| compound | space group | case | method | remark | result |
|---|---|---|---|---|---|
| MgMnNb6 | Pm-3, #200 | - | HSE06 hybrid DFT | doubtful | density of states within about 0.2 eV of the Fermi level 0.406 states/eV per atom |
| ε-tantalum mononitride | P-62m, #189 | - | r2SCAN meta-GGA | - | density of states within about 0.2 eV of the Fermi level 0.086 states/eV per atom; energy relative to the WC type structure -20.82 meV/atom |
| Sc4ZrAg | P4/mmm | - | GGA-PBEsol | - | density of states within about 0.2 eV of the Fermi level 1.470 states/eV per atom |
| AlBr6Ca | Fm-3m, #225 | - | r2SCAN meta-GGA | - | density of states within about 0.2 eV of the Fermi level 0.952 states/eV per atom |
| 1T-niobium diselenide | P-3m1, #164 | -1.2% uniaxial deformation along [11-20] | r²SCAN+rVV10 | - | density of states within about 0.2 eV of the Fermi level 0.575 states/eV per atom; mean Fermi velocity 4.725 10⁵ m/s; energy relative to the unstrained cell 1.185 meV/atom; uniaxial stress, positive in tension -1.497 GPa |
| Ag3Au3O4 | R-3m, #166 | +3.6% uniaxial deformation along [0001] | r2SCAN meta-GGA | - | density of states within about 0.2 eV of the Fermi level 0.712 states/eV per atom; energy relative to the unstrained cell 2.941 meV/atom; uniaxial stress, positive in tension 1.731 GPa |
| In2O4SiZn | C2/m, #12 | biaxial ε_∥ = +4.5%, (001) plane | GGA-PBEsol | - | density of states within about 0.2 eV of the Fermi level 0.050 states/eV per atom; energy relative to the unstrained cell 43.70 meV/atom; mean in-plane stress, positive in tension 11.77 GPa |
| Cd2Pb2Sb3P | C2 | - | GGA-PBEsol | - | density of states within about 0.2 eV of the Fermi level 0.109 states/eV per atom |
| Ti2TaMoNi2 | P4mm | - | HSE12s | - | density of states within about 0.2 eV of the Fermi level 0.777 states/eV per atom |
| NiPdPt2Sc4 | R-3m, #166 | at 8 GPa | mBEEF | - | density of states within about 0.2 eV of the Fermi level 0.579 states/eV per atom |
| AlBa4Bi2InSn2 | Pm, #6 | - | WC | - | density of states within about 0.2 eV of the Fermi level 0.152 states/eV per atom |
| HfS3Zr | C2/m, #12 | +2.4% uniaxial deformation along [100] | GGA-PBEsol | - | density of states within about 0.2 eV of the Fermi level 0.444 states/eV per atom; energy relative to the unstrained cell 4.240 meV/atom; uniaxial stress, positive in tension 2.848 GPa |
| AgAsCu2Se4 | P-42m, #111 | - | GGA-PBEsol | - | density of states within about 0.2 eV of the Fermi level 0.645 states/eV per atom; shear modulus (Hill average) 15.35 GPa; Young's modulus (Hill average) 41.27 GPa; elastic constant C11 78.57 GPa; elastic constant C12 37.44 GPa; elastic constant C13 31.30 GPa |
| GePd7 | Fm-3m, #225 | biaxial ε_∥ = +1.2%, (001) plane | optB88-vdW | - | density of states within about 0.2 eV of the Fermi level 1.305 states/eV per atom |
| Co2Si3 | P-3m1 | on the lattice of Co2Al3 | GGA-PBEsol | - | density of states within about 0.2 eV of the Fermi level 0.377 states/eV per atom |
| Au2Ti | I4/mmm, #139 | biaxial ε_∥ = +1.5%, (110) plane | r2SCAN meta-GGA | - | density of states within about 0.2 eV of the Fermi level 0.463 states/eV per atom; mean Fermi velocity 3.408 10⁵ m/s; spin polarisation near the Fermi level 43.90 %; largest spin moment on one atom 0.487 μB; energy relative to the unstrained cell 7.277 meV/atom; mean in-plane stress, positive in tension 4.578 GPa |